First-principles data

At the DFT-r2SCAN level, Ba2Al2O5 (space group Imma) shows a hole mass (along a) of 0.98 m_e and a hole mass (along c) of 2.8 m_e. According to DFT-r2SCAN, monoclinic YbWN3 (space group C2/c, No. 15) has a hole mass (at 3° from the normal to the ab plane) of 1.3 m_e, a hole mass (at 3° from a) of 3.0 m_e and a hole mass (along b) of 4.2 m_e.